Q: What does r2SCAN meta-GGA give for Mg3ZrRh2 (space group #38)?
A: The Bader volume averaged over Mg sites is 7.3 Å³, the Bader volume averaged over Zr sites is 19.6 Å³ and the Bader volume averaged over Rh sites is 33.2 Å³.

Task: estimate the r2SCAN+rVV10 result for C30H32N2O2S2Si2 (space group P-1).
Answer: Bader volume averaged over N sites 15.9 Å³, Bader volume averaged over H sites 7.0 Å³, Bader volume averaged over Si sites 4.4 Å³, Bader volume averaged over C sites 11.8 Å³, Bader volume averaged over O sites 14.4 Å³ and Bader volume averaged over S sites 26.7 Å³

Task: estimate the r2SCAN meta-GGA result for Mg2Pt3Sn2 (space group #160).
Answer: Bader volume averaged over Mg sites 5.7 Å³, Bader volume averaged over Pt sites 25.8 Å³ and Bader volume averaged over Sn sites 20.2 Å³

Task: estimate the r2SCAN meta-GGA result for SrIn2 (space group #194).
Answer: Bader volume averaged over Sr sites 20.9 Å³ and Bader volume averaged over In sites 34.3 Å³

Q: What does r2SCAN meta-GGA give for Ti2VPd (space group #123)?
A: The Bader volume averaged over Ti sites is 11.7 Å³, the Bader volume averaged over V sites is 16.4 Å³ and the Bader volume averaged over Pd sites is 21.6 Å³.

Task: estimate the r2SCAN meta-GGA result for Rh2CdGa (space group #123).
Answer: Bader volume averaged over Rh sites 16.8 Å³, Bader volume averaged over Cd sites 15.1 Å³ and Bader volume averaged over Ga sites 10.8 Å³

Task: estimate the r2SCAN meta-GGA result for Sc3Rh2Ga (space group #123).
Answer: Bader volume averaged over Sc sites 10.7 Å³, Bader volume averaged over Rh sites 24.0 Å³ and Bader volume averaged over Ga sites 23.6 Å³

Q: What does r2SCAN meta-GGA give for TaPt6Al (space group #123)?
A: The Bader volume averaged over Ta sites is 11.4 Å³, the Bader volume averaged over Pt sites is 17.4 Å³ and the Bader volume averaged over Al sites is 5.8 Å³.

Task: estimate the r2SCAN meta-GGA result for LaAg2Zn3 (space group #191).
Answer: Bader volume averaged over La sites 23.1 Å³, Bader volume averaged over Ag sites 19.9 Å³ and Bader volume averaged over Zn sites 17.4 Å³

Q: What does r2SCAN+rVV10 give for Hg2IrBr8 (space group C2/m)?
A: The Bader volume averaged over Hg sites is 21.4 Å³, the Bader volume averaged over Ir sites is 15.8 Å³ and the Bader volume averaged over Br sites is 33.0 Å³.

Task: estimate the r2SCAN+U result for PbCrSbO6 (space group #163).
Answer: Bader volume averaged over Pb sites 14.1 Å³, Bader volume averaged over Cr sites 7.5 Å³, Bader volume averaged over Sb sites 8.9 Å³ and Bader volume averaged over O sites 12.6 Å³

Task: estimate the r2SCAN meta-GGA result for BaSrInNbO6 (space group #216).
Answer: Bader volume averaged over Ba sites 21.7 Å³, Bader volume averaged over Sr sites 17.4 Å³, Bader volume averaged over In sites 10.8 Å³, Bader volume averaged over Nb sites 8.6 Å³ and Bader volume averaged over O sites 13.6 Å³

Task: estimate the r2SCAN meta-GGA result for W3MoAl (space group #12).
Answer: Bader volume averaged over W sites 17.8 Å³, Bader volume averaged over Mo sites 16.1 Å³ and Bader volume averaged over Al sites 8.4 Å³

Task: estimate the r2SCAN meta-GGA result for V2Ir9Pt (space group #123).
Answer: Bader volume averaged over V sites 8.4 Å³, Bader volume averaged over Ir sites 15.2 Å³ and Bader volume averaged over Pt sites 14.8 Å³

Q: What does r2SCAN+rVV10 give for K3TlBi2Se6 (space group #12)?
A: The Bader volume averaged over K sites is 21.6 Å³, the Bader volume averaged over Tl sites is 21.8 Å³, the Bader volume averaged over Bi sites is 23.9 Å³ and the Bader volume averaged over Se sites is 36.6 Å³.

Task: estimate the r2SCAN meta-GGA result for Zr5NbRu4 (space group P4/mmm).
Answer: Bader volume averaged over Zr sites 13.8 Å³, Bader volume averaged over Nb sites 22.6 Å³ and Bader volume averaged over Ru sites 21.9 Å³

Task: estimate the r2SCAN meta-GGA result for La2Pd4InAl (space group #164).
Answer: Bader volume averaged over La sites 22.1 Å³, Bader volume averaged over Pd sites 23.5 Å³, Bader volume averaged over In sites 20.6 Å³ and Bader volume averaged over Al sites 13.4 Å³

Q: What does r2SCAN+rVV10 give for BaAg2AuBr8 (space group P-1)?
A: The Bader volume averaged over Ag sites is 19.0 Å³, the Bader volume averaged over Ba sites is 28.7 Å³, the Bader volume averaged over Au sites is 23.9 Å³ and the Bader volume averaged over Br sites is 34.3 Å³.

Q: What does r2SCAN+rVV10 give for Sr3PoSe2 (space group #164)?
A: The Bader volume averaged over Sr sites is 20.1 Å³, the Bader volume averaged over Po sites is 53.1 Å³ and the Bader volume averaged over Se sites is 42.9 Å³.

Task: estimate the r2SCAN meta-GGA result for Sr8Au3In4N5 (space group #71).
Answer: Bader volume averaged over Sr sites 19.8 Å³, Bader volume averaged over Au sites 26.8 Å³, Bader volume averaged over In sites 37.6 Å³ and Bader volume averaged over N sites 17.0 Å³

Q: What does r2SCAN meta-GGA give for ScMg14Zr (space group #123)?
A: The Bader volume averaged over Sc sites is 19.5 Å³, the Bader volume averaged over Mg sites is 19.7 Å³ and the Bader volume averaged over Zr sites is 61.7 Å³.

Task: estimate the r2SCAN+rVV10 result for AgAlGeTe4 (space group #82).
Answer: Bader volume averaged over Ag sites 24.7 Å³, Bader volume averaged over Al sites 8.9 Å³, Bader volume averaged over Ge sites 20.6 Å³ and Bader volume averaged over Te sites 40.5 Å³

Q: What does r2SCAN+rVV10 give for RbBi (space group #14)?
A: The Bader volume averaged over Rb sites is 32.3 Å³ and the Bader volume averaged over Bi sites is 54.9 Å³.

Task: estimate the r2SCAN meta-GGA result for CaRhPt2B (space group P4/mmm).
Answer: Bader volume averaged over Ca sites 11.4 Å³, Bader volume averaged over Rh sites 17.7 Å³, Bader volume averaged over Pt sites 20.2 Å³ and Bader volume averaged over B sites 6.0 Å³